1. Ni₂Re₄Ti₃ (space group #139): r²SCAN energy released upon reaction with solid Mg 0.00 eV atom⁻¹